An In atom (bonded to 5 O; 3.53 Å from the defect) at an O vacancy holding one H (charge +1; as H on metal; the missing O was bonded to 1 In and 3 Zn; nearest metals Zn at 1.7 Å, In at 2.2 Å, Zn at 2.4 Å, Zn at 2.5 Å and In at 3.3 Å) in In-Zn-O in the amorphous phase (In:Zn at. ratio 1:1) was studied in r²SCAN (remark: not checked against measurements; a learned potential made the glass; without the cell's charged background, about 0.2 eV higher per unit of positive charge; with the core hole its sign may differ), where its In 1s binding energy shift in the initial-state approximation, relative to the In mean in the pristine film equals -0.32 eV and its initial-state In 1s core-level binding energy shift relative to the same atom in the defect-free structure equals -0.08 eV.
An In atom (with a share of the trapped electrons; neighbours O at 2.11 and 2.18 Å; nearest metal In at 2.83 Å; 1.76 Å from the defect) at an O vacancy holding one H (charge -1; as H on metal; the missing O was bonded to 2 In and 1 Ga; nearest metals In at 1.8 Å, In at 2.1 Å, Ga at 2.1 Å, In at 3.7 Å and Ga at 3.7 Å) in In-Ga-O in the amorphous phase (In:Ga at. ratio 1:1) was studied in r²SCAN (remark: not checked against measurements; a learned potential made the glass; metals trap two of the electrons, and in HSE06 such forms are almost never as stable as charge +1; without the cell's charged background, about 0.2 eV higher per unit of positive charge; with the core hole its sign may differ), where its In 1s binding energy shift in the initial-state approximation, relative to the In mean in the pristine film equals 0.35 eV and its initial-state In 1s core-level binding energy shift relative to the same atom in the defect-free structure equals 0.85 eV.
Within r²SCAN, an In atom (bonded to 6 O; 3.67 Å from the defect) at an O vacancy holding one H (charge +1; as H on metal; the missing O was bonded to 2 In, 1 Ga and 1 Zn; nearest metals Ga at 1.9 Å, Zn at 2.5 Å, In at 2.7 Å, In at 3.1 Å and In at 3.6 Å) in amorphous phase of In-Ga-Zn-O with 3:2:1 cation stoichiometry (remark: not checked against measurements; a learned potential made the glass; without the cell's charged background, about 0.2 eV higher per unit of positive charge; with the core hole its sign may differ) is found to have an In 1s binding energy shift in the initial-state approximation, relative to the In mean in the pristine film of -0.17 eV and an initial-state In 1s core-level binding energy shift relative to the same atom in the defect-free structure of 0.15 eV.
An In atom (bonded to 6 O; 3.61 Å from the defect) at interstitial H (charge -1; as H on metal; nearest metals In at 1.8 Å, In at 2.2 Å, In at 2.8 Å, In at 3.4 Å and In at 3.5 Å) in amorphous In2O3 (a-In2O3) was studied in r²SCAN (remark: not checked against measurements; a learned potential made the glass; usually not the lowest form at this charge; without the cell's charged background, about 0.2 eV higher per unit of positive charge; with the core hole its sign may differ), where its In 1s binding energy shift in the initial-state approximation, relative to the In mean in the pristine film equals -0.36 eV and its initial-state In 1s core-level binding energy shift relative to the same atom in the defect-free structure equals -0.17 eV.
An In atom (bonded to 6 O; 3.77 Å from the defect) at an O vacancy (charge 0; the missing O was bonded to 1 In and 3 Zn; nearest metals Zn at 1.7 Å, Zn at 1.8 Å, Zn at 2.1 Å, In at 2.2 Å and Zn at 2.9 Å) in In-Zn-O in the amorphous phase (In:Zn at. ratio 1:5) was studied in r²SCAN (remark: not checked against measurements; a learned potential made the glass; it may ionize in a larger cell; with the core hole its sign may differ), where its In 1s binding energy shift in the initial-state approximation, relative to the In mean in the pristine film equals 0.08 eV and its initial-state In 1s core-level binding energy shift relative to the same atom in the defect-free structure equals 0.07 eV.
Within r²SCAN, an In atom (bonded to 5 O; 2.99 Å from the defect) at interstitial H (charge +1; as a hydroxyl; nearest metals In at 2.6 Å, In at 2.7 Å, In at 2.9 Å, In at 3.0 Å and In at 3.2 Å) in In-Zn-O in the amorphous phase (In:Zn at. ratio 5:1) (remark: not checked against measurements; a learned potential made the glass; without the cell's charged background, about 0.2 eV higher per unit of positive charge; with the core hole its sign may differ) is found to have an In 1s binding energy shift in the initial-state approximation, relative to the In mean in the pristine film of 0.18 eV and an initial-state In 1s core-level binding energy shift relative to the same atom in the defect-free structure of 0.14 eV.
An In atom (bonded to 6 O; 3.38 Å from the defect) at interstitial H (charge -1; as a hydroxyl; nearest metals In at 2.4 Å, In at 2.5 Å, In at 2.9 Å, Ga at 2.9 Å and Ga at 3.3 Å) in amorphous In-Ga-Zn oxide (In:Ga:Zn = 3:1:1) was studied in r²SCAN (remark: not checked against measurements; a learned potential made the glass; metals trap two of the electrons, and in HSE06 such forms are almost never as stable as charge +1; without the cell's charged background, about 0.2 eV higher per unit of positive charge; with the core hole its sign may differ), where its In 1s binding energy shift in the initial-state approximation, relative to the In mean in the pristine film equals -0.06 eV and its initial-state In 1s core-level binding energy shift relative to the same atom in the defect-free structure equals 0.02 eV.
An In atom (bonded to 6 O; 3.92 Å from the defect) at interstitial H (charge -1; as H on metal; nearest metals Zn at 1.7 Å, In at 1.9 Å, In at 2.9 Å, Zn at 3.1 Å and In at 3.5 Å) in amorphous phase of In-Ga-Zn-O with 5:1:3 cation stoichiometry was studied in r²SCAN (remark: not checked against measurements; a learned potential made the glass; usually not the lowest form at this charge; includes a lasting rearrangement of the glass; without the cell's charged background, about 0.2 eV higher per unit of positive charge; with the core hole its sign may differ), where its In 1s binding energy shift in the initial-state approximation, relative to the In mean in the pristine film equals -0.18 eV and its initial-state In 1s core-level binding energy shift relative to the same atom in the defect-free structure equals -0.44 eV.
Within r²SCAN, an In atom (bonded to 5 O; 3.20 Å from the defect) at an O vacancy holding one H (charge -1; as H on metal; the missing O was bonded to 1 In, 1 Ga and 1 Zn; nearest metals In at 1.6 Å, Ga at 1.7 Å, Zn at 2.5 Å, Zn at 2.7 Å and Ga at 3.7 Å) in amorphous InGaZnO4 (remark: not checked against measurements; a learned potential made the glass; metals trap two of the electrons, and in HSE06 such forms are almost never as stable as charge +1; without the cell's charged background, about 0.2 eV higher per unit of positive charge; with the core hole its sign may differ) is found to have an In 1s binding energy shift in the initial-state approximation, relative to the In mean in the pristine film of -0.08 eV and an initial-state In 1s core-level binding energy shift relative to the same atom in the defect-free structure of -0.48 eV.
Within r²SCAN, an In atom (bonded to 5 O; 3.11 Å from the defect) at an O vacancy holding two H (charge +2; as one H on metal and a hydroxyl; the missing O was bonded to 3 Ga; nearest metals Ga at 1.8 Å, Ga at 2.4 Å, Ga at 2.8 Å, Ga at 2.9 Å and Ga at 3.1 Å) in amorphous phase of In-Ga-Zn-O with 1:4:1 cation stoichiometry (remark: not checked against measurements; a learned potential made the glass; without the cell's charged background, about 0.2 eV higher per unit of positive charge; with the core hole its sign may differ) is found to have an In 1s binding energy shift in the initial-state approximation, relative to the In mean in the pristine film of 0.23 eV and an initial-state In 1s core-level binding energy shift relative to the same atom in the defect-free structure of 0.61 eV.
An In atom (bonded to 6 O; 3.87 Å from the defect) at interstitial H (charge -1; as H on metal; nearest metals Ga at 1.7 Å, In at 1.9 Å, Zn at 2.2 Å, Ga at 3.0 Å and In at 3.4 Å) in amorphous phase of In-Ga-Zn-O with 3:1:2 cation stoichiometry was studied in r²SCAN (remark: not checked against measurements; a learned potential made the glass; the structure isn't a minimum in HSE06; usually not the lowest form at this charge; without the cell's charged background, about 0.2 eV higher per unit of positive charge; with the core hole its sign may differ), where its In 1s binding energy shift in the initial-state approximation, relative to the In mean in the pristine film equals -0.07 eV and its initial-state In 1s core-level binding energy shift relative to the same atom in the defect-free structure equals 0.03 eV.
Within r²SCAN, an In atom (bonded to 6 O; 3.59 Å from the defect) at interstitial H (charge -1; as H on metal; nearest metals In at 1.8 Å, In at 2.0 Å, Ga at 2.1 Å, In at 2.6 Å and In at 3.5 Å) in amorphous phase of In-Ga-Zn-O with 4:2:3 cation stoichiometry (remark: not checked against measurements; a learned potential made the glass; usually not the lowest form at this charge; without the cell's charged background, about 0.2 eV higher per unit of positive charge; with the core hole its sign may differ) is found to have an In 1s binding energy shift in the initial-state approximation, relative to the In mean in the pristine film of 0.14 eV and an initial-state In 1s core-level binding energy shift relative to the same atom in the defect-free structure of -0.06 eV.
Within r²SCAN, an In atom (with a share of the trapped electrons; neighbours O at 2.09, 2.12, 2.19 and 2.25 Å; nearest metal Zn at 3.02 Å; 2.27 Å from the defect) at an O vacancy (charge 0; the missing O was bonded to 2 In and 2 Zn; nearest metals Zn at 2.1 Å, In at 2.3 Å, Zn at 2.3 Å, In at 2.5 Å and Zn at 2.9 Å) in amorphous In-Ga-Zn oxide (In:Ga:Zn = 5:1:6) (remark: not checked against measurements; a learned potential made the glass; it may ionize in a larger cell; with the core hole its sign may differ) is found to have an In 1s binding energy shift in the initial-state approximation, relative to the In mean in the pristine film of 0.53 eV and an initial-state In 1s core-level binding energy shift relative to the same atom in the defect-free structure of 0.36 eV.
An In atom (bonded to 5 O; 3.80 Å from the defect) at an O vacancy holding one H (charge +1; as H on metal; the missing O was bonded to 1 In and 2 Ga; nearest metals Ga at 1.8 Å, In at 2.3 Å, Ga at 2.7 Å, In at 3.6 Å and In at 3.6 Å) in amorphous In-Ga-Zn oxide (In:Ga:Zn = 4:1:1) was studied in r²SCAN (remark: not checked against measurements; a learned potential made the glass; without the cell's charged background, about 0.2 eV higher per unit of positive charge; with the core hole its sign may differ), where its In 1s binding energy shift in the initial-state approximation, relative to the In mean in the pristine film equals -0.02 eV and its initial-state In 1s core-level binding energy shift relative to the same atom in the defect-free structure equals 0.00 eV.
An In atom (bonded to 6 O; 3.84 Å from the defect) at an O vacancy holding one H (charge -1; as H on metal; the missing O was bonded to 4 In; nearest metals In at 1.7 Å, In at 1.9 Å, In at 2.2 Å, In at 3.1 Å and In at 3.7 Å) in amorphous phase of In-Ga-Zn-O with 10:1:1 cation stoichiometry was studied in r²SCAN (remark: not checked against measurements; a learned potential made the glass; it may ionize in a larger cell; metals trap two of the electrons, and in HSE06 such forms are almost never as stable as charge +1; without the cell's charged background, about 0.2 eV higher per unit of positive charge; with the core hole its sign may differ), where its In 1s binding energy shift in the initial-state approximation, relative to the In mean in the pristine film equals -0.05 eV and its initial-state In 1s core-level binding energy shift relative to the same atom in the defect-free structure equals -0.05 eV.
An In atom (with a share of the trapped electrons; neighbours O at 2.07, 2.18 and 2.22 Å; nearest metal In at 2.84 Å; 1.69 Å from the defect) at an O vacancy (charge 0; the missing O was bonded to 4 In; nearest metals In at 1.7 Å, In at 1.8 Å, In at 2.5 Å, Zn at 2.9 Å and In at 2.9 Å) in In-Zn-O in the amorphous phase (In:Zn at. ratio 1:2) was studied in r²SCAN (remark: not checked against measurements; a learned potential made the glass; includes a lasting rearrangement of the glass; with the core hole its sign may differ), where its In 1s binding energy shift in the initial-state approximation, relative to the In mean in the pristine film equals 0.52 eV and its initial-state In 1s core-level binding energy shift relative to the same atom in the defect-free structure equals 0.38 eV.
An In atom (with a share of the trapped electrons; neighbours O at 2.10, 2.19, 2.20 and 2.24 Å; nearest metal In at 2.99 Å; 2.86 Å from the defect) at interstitial H (charge -1; as a hydroxyl; nearest metals Ga at 2.3 Å, Zn at 2.5 Å, In at 2.7 Å, In at 2.8 Å and Zn at 2.8 Å) in amorphous phase of In-Ga-Zn-O with 2:1:1 cation stoichiometry was studied in r²SCAN (remark: not checked against measurements; a learned potential made the glass; it may ionize in a larger cell; metals trap two of the electrons, and in HSE06 such forms are almost never as stable as charge +1; includes a lasting rearrangement of the glass; without the cell's charged background, about 0.2 eV higher per unit of positive charge; with the core hole its sign may differ), where its In 1s binding energy shift in the initial-state approximation, relative to the In mean in the pristine film equals 0.27 eV and its initial-state In 1s core-level binding energy shift relative to the same atom in the defect-free structure equals -0.16 eV.
Within r²SCAN, an In atom (bonded to 5 O; 3.27 Å from the defect) at interstitial H (charge +1; as a hydroxyl; nearest metals In at 2.4 Å, In at 2.7 Å, In at 2.8 Å, In at 2.9 Å and In at 3.3 Å) in amorphous In-Zn oxide (In:Zn = 2:1) (remark: not checked against measurements; a learned potential made the glass; without the cell's charged background, about 0.2 eV higher per unit of positive charge; with the core hole its sign may differ) is found to have an In 1s binding energy shift in the initial-state approximation, relative to the In mean in the pristine film of -0.30 eV and an initial-state In 1s core-level binding energy shift relative to the same atom in the defect-free structure of -0.06 eV.
An In atom (bonded to 6 O; 2.73 Å from the defect) at interstitial H (charge +1; as a hydroxyl; nearest metals Ga at 2.4 Å, Ga at 2.7 Å, In at 2.7 Å, Zn at 2.8 Å and Ga at 2.9 Å) in amorphous phase of In-Ga-Zn-O with 2:3:1 cation stoichiometry was studied in r²SCAN (remark: not checked against measurements; a learned potential made the glass; without the cell's charged background, about 0.2 eV higher per unit of positive charge; with the core hole its sign may differ), where its In 1s binding energy shift in the initial-state approximation, relative to the In mean in the pristine film equals 0.29 eV and its initial-state In 1s core-level binding energy shift relative to the same atom in the defect-free structure equals 0.25 eV.
An In atom (bonded to 5 O; 3.29 Å from the defect) at interstitial H (charge -1; as H on metal; nearest metals Ga at 1.6 Å, Ga at 2.1 Å, Zn at 2.9 Å, Ga at 3.2 Å and Ga at 3.2 Å) in amorphous phase of In-Ga-Zn-O with 2:1:2 cation stoichiometry was studied in r²SCAN (remark: not checked against measurements; a learned potential made the glass; usually not the lowest form at this charge; without the cell's charged background, about 0.2 eV higher per unit of positive charge; with the core hole its sign may differ), where its In 1s binding energy shift in the initial-state approximation, relative to the In mean in the pristine film equals 0.09 eV and its initial-state In 1s core-level binding energy shift relative to the same atom in the defect-free structure equals 0.09 eV.
Within r²SCAN, an In atom (bonded to 5 O; 3.93 Å from the defect) at interstitial H (charge -1; as H on metal; nearest metals Ga at 1.5 Å, Ga at 2.3 Å, Zn at 2.5 Å, Zn at 3.0 Å and Ga at 3.1 Å) in amorphous phase of In-Ga-Zn-O with 1:1:4 cation stoichiometry (remark: not checked against measurements; a learned potential made the glass; usually not the lowest form at this charge; without the cell's charged background, about 0.2 eV higher per unit of positive charge; with the core hole its sign may differ) is found to have an In 1s binding energy shift in the initial-state approximation, relative to the In mean in the pristine film of 0.10 eV and an initial-state In 1s core-level binding energy shift relative to the same atom in the defect-free structure of -0.04 eV.
An In atom (bonded to 5 O; 3.82 Å from the defect) at interstitial H (charge -1; as H on metal; nearest metals Ga at 1.7 Å, In at 1.7 Å, Ga at 2.6 Å, In at 2.9 Å and In at 3.4 Å) in amorphous In-Ga oxide (In:Ga = 3:1) was studied in r²SCAN (remark: not checked against measurements; a learned potential made the glass; usually not the lowest form at this charge; includes a lasting rearrangement of the glass; without the cell's charged background, about 0.2 eV higher per unit of positive charge; with the core hole its sign may differ), where its In 1s binding energy shift in the initial-state approximation, relative to the In mean in the pristine film equals 0.21 eV and its initial-state In 1s core-level binding energy shift relative to the same atom in the defect-free structure equals 0.02 eV.
Within r²SCAN, an In atom (bonded to 5 O; 2.74 Å from the defect) at interstitial H (charge +1; as a hydroxyl; nearest metals In at 2.5 Å, Zn at 2.5 Å, In at 2.7 Å, In at 2.7 Å and Zn at 2.7 Å) in amorphous phase of In-Ga-Zn-O with 1:1:2 cation stoichiometry (remark: not checked against measurements; a learned potential made the glass; without the cell's charged background, about 0.2 eV higher per unit of positive charge; with the core hole its sign may differ) is found to have an In 1s binding energy shift in the initial-state approximation, relative to the In mean in the pristine film of -0.02 eV and an initial-state In 1s core-level binding energy shift relative to the same atom in the defect-free structure of 0.20 eV.
An In atom (bonded to 5 O; 3.62 Å from the defect) at interstitial H (charge -1; as H on metal; nearest metals In at 1.8 Å, In at 2.5 Å, In at 2.9 Å, In at 3.2 Å and Zn at 3.3 Å) in amorphous phase of In-Ga-Zn-O with 2:1:3 cation stoichiometry was studied in r²SCAN (remark: not checked against measurements; a learned potential made the glass; usually not the lowest form at this charge; without the cell's charged background, about 0.2 eV higher per unit of positive charge; with the core hole its sign may differ), where its In 1s binding energy shift in the initial-state approximation, relative to the In mean in the pristine film equals -0.20 eV and its initial-state In 1s core-level binding energy shift relative to the same atom in the defect-free structure equals -0.40 eV.